DFT results

Q: What does r²SCAN give for AlGaPd in I4mm?
A: The Ga–Al nearest-neighbor distance is 2.61 Å and the Pd–Ga nearest-neighbor distance is 2.68 Å.